Calculated properties

r2SCAN ΔSCF on r2SCAN+rVV10 geometries run on Al₂O₃(0001) (α phase, clean surface), surface Al atom (bonded to 3 O, and to C of the adsorbate; 0.7 Å above the adsorbate-free surface's top heavy atom) beside reacted SiMe3(OMe) (split into C3H9OSi (on Al and O) and CH3 (on Al)), surface coverage 0.73 nm⁻² (remark: its lab check passed, but had no case like this; its calibration, in a metal, may not carry over; other products may be lower) finished: EB(Al 2p3/2) (adsorbate-free surface E_vac = 0, calibrated to one experimental line) = 77.98 eV